CdSnPAs (I2_12_12_1); PET-MAD-S 1.6 (machine-learned potential); formation energy per atom -0.2 eV per atom
Rb4I3BrF4 (Amm2), uniaxial [001] strain of +0.5%; WC; energy difference ΔE with respect to the unstrained lattice 0.139 meV atom⁻¹; uniaxial stress (tension positive) 0.314 GPa
TiTa3N4 (P-6m2); DFT-PBEsol; formation energy per atom -1.3 eV per atom
Nb4InC2P (P-6m2); PET-MAD-S 1.6 (machine-learned potential); stiffness matrix element C44 104.4 GPa; Voigt-Reuss-Hill Poisson ratio ν_VRH 0.245; speed of sound (longitudinal, polycrystalline) 6.072 km/s; S-wave velocity of the polycrystalline material 3.531 km/s; Θ_D (elastic) 474.8 K
AlB2PAs2 (Imm2), uniaxial [010] strain of +2.4%; DFT-HSE06; calculated bandgap 1.3 eV
Hf2NbSi (P4/mmm); PBEsol+DMFT; maximum dynamically screened moment of a d shell in the paramagnetic state 0.150 μ_B; largest instantaneous d-shell moment m_inst 1.724 μ_B; quasiparticle mass enhancement 1/Z 1.054
MoPd2 (Cmcm); DFT-r2SCAN; intrinsic resistivity at 300 K 16 μΩ·cm
Cd2HgZnS4 (R3m); PET-MAD-S 1.6 (machine-learned potential); bulk modulus 61 GPa